Computed values

Compound & Case & Functional & Remark & Result \\
\hline
vacant O site with 2 of the surrounding O atoms replaced by 2 N near the SiO₂/InGaZnO₄ interface (both amorphous, model 2) & 0.4 Å into the amorphous SiO2 from interface 1 & r2SCAN & one site in one model; one charge is only metastable; includes a wider rearrangement of the stack; its depth differs with its charge; the same calculation in HSE06 missed its lab check & E_t − E_v (0/-2), a-InGaZnO₄ 2.87 eV \\
oxygen vacancy with 2 adjacent Hf replaced by 2 Al near the interface between amorphous HfO₂ and amorphous InGaZnO₄ & 0.0 Å into the amorphous HfO2 from interface 1 & r2SCAN & one site in one model; one charge is only metastable; the glass itself may hold the carrier; the defect moves or rebonds away from this site; includes a wider rearrangement of the stack; an unsure charge correction; the same calculation in HSE06 missed its lab check & E_t − E_v (+1/0), a-InGaZnO₄ -0.04 eV \\
N on O's site with added H near the interface of amorphous Al2O3 on amorphous InGaZnO4 & 0.6 Å into the amorphous InGaZnO4 from interface 2 & TASK & one site in one model; the glass itself may hold the carrier; the passivant doesn't stay bonded at the defect; includes a wider rearrangement of the stack; an unsure charge correction; the same calculation in HSE06 missed its lab check & E_t − E_v (+6/0), a-InGaZnO₄ 0.61 eV \\